Compound  Symmetry  Case  Method  Remark  Initial-state chemical shift of the S 2p binding energy with respect to the defect-free host, averaged over 2 atoms located 4.0 Å from the center of the defect [eV]  Mo 3d initial-state CLS (binding-energy scale, perfect-crystal reference) of one atom at a distance of 4.1 Å from the defect centre [eV]
molybdenite (molybdenum(IV) sulfide)  P6_3/mmc  nitrogen at the sulfur position complexed with niobium at the molybdenum position, 2H stacking, cell parameters taken from experiment, defect charge 0  DFT (r2SCAN)  such values missed their lab check, which had only other elements  -0.12  -0.09